Calculated properties

| Formula | Case | Method | Remark | Bond length W-H [Å] | Shortest bond length W-W [Å] | Longest bond length W-W [Å] | Bond length W-C (to the adsorbate) [Å] | Bond length W-Al (to the adsorbate) [Å] |
|---|---|---|---|---|---|---|---|---|
| clean (110) surface of tungsten | surface W atom (bonded to H and 10 W, and to C and Al of the adsorbate; 0.2 Å above the adsorbate-free surface's top heavy atom) beside the adsorbed product of the step AlMe3 → AlMe2* + Me*, coverage 0.88 per nm² | r2SCAN+rVV10 | the product may have lower forms | 2.19 | 2.75 | 3.25 | 2.37 | 2.77 |